DFT results

Calculations on Fe7Cr6 (space group R-3m) (+1% (0001) biaxial strain) with DFT (PBEsol) (remark: doubtful) yield a net spin moment of 0.26 Bohr magnetons per atom.
With HSE06 hybrid DFT, we obtain for C5Cl3MnO5Sn (space group P2_1/c) ((001) plane strained biaxially by +2%, remaining dimensions unchanged) a calculated energy gap of 4.68 eV.